Simulation summary

Task: estimate the RPBE on rescaled PBEsol geometries result for the (11 1̄ 1)-oriented surface of aluminium (Al) [#225] (vicinal to (100), no surface reconstruction) (remark: not checked against measurements).
Answer: surface energy 0.89 J/m^2

Q: What does scalar-relativistic PBE0 give for a pair of neutral B and As atoms in vacuum (lowest-energy state found, zero impact parameter, as a function of c.m. collision energy) (remark: not checked against measurements)?
A: The distance of closest approach at 1 eV is 1.404 Å, the distance of closest approach at 3 eV is 1.336 Å, the distance of closest approach at 10 eV is 1.194 Å, the distance of closest approach at 30 eV is 0.996 Å, the distance of closest approach at 100 eV is 0.736 Å and the distance of closest approach at 300 eV is 0.532 Å.

Q: What does DFT-PBEsol give for S substituting for Ni at the Σ5 (210)[001] symmetric tilt grain boundary in fluorite NiSi2 (one solute atom per 1.30 nm²) (remark: not checked against measurements; the cut leaves faces that lie above the crystal's plain ones)?
A: The Rice-Wang ΔW_sep per solute, no solute migration to a better surface site after cleavage (< 0 embrittling) is -1.34 eV.

Task: estimate the HSE06-D3(BJ)//r2SCAN+rVV10 result for the reaction SiH2Cl2(g) → SiH2Cl* + Cl* (dissociative adsorption; SiH2Cl goes to the Ge atom and Cl to the Si atom) at the two atoms of one dimer (bare Ge and bare Si) on otherwise hydrogen-terminated Ge(001) 2x1 surface (2.56 nm² supercell) (remark: not checked against measurements).
Answer: precursor-state adsorption energy before reaction (negative = bound) -0.50 eV and product energy referenced to the separated reactants -2.18 eV